1. O-vacancy defect near the interface of an amorphous HfO2 film on amorphous In3GaZn2O8, within non-crystalline In3GaZn2O8, 0.5 Å from interface no. 2: TASK (remark: one site in one model; one charge is only metastable; the glass itself may hold the carrier; the defect moves or rebonds away from this site; a lower structure may be missing; the same calculation in HSE06 missed its lab check) thermodynamic charge-state transition energy (+2/0) measured from the valence band top of amorphous In3GaZn2O8 2.50 eV
2. V_O–N complex near the a-Al2O3/a-In3GaZn2O8 interface, within non-crystalline In3GaZn2O8, 6.7 Å from interface no. 2: DFT (r2SCAN) (remark: one site in one model; a metastable level in HSE06; the glass itself may hold the carrier; includes a wider rearrangement of the stack; the same calculation in HSE06 missed its lab check) thermodynamic charge-state transition energy (+3/+2) measured from the valence band top of amorphous In3GaZn2O8 0.49 eV, thermodynamic charge-state transition energy (+2/+1) measured from the valence band top of amorphous In3GaZn2O8 0.82 eV